| Crystal | Space group | Method | Formation enthalpy [eV per atom] |
|---|---|---|---|
| ordered Sn<sub>0.5</sub>Si<sub>0.5</sub>O<sub>2</sub> | No. 20 | GGA-PBE | -2.05 |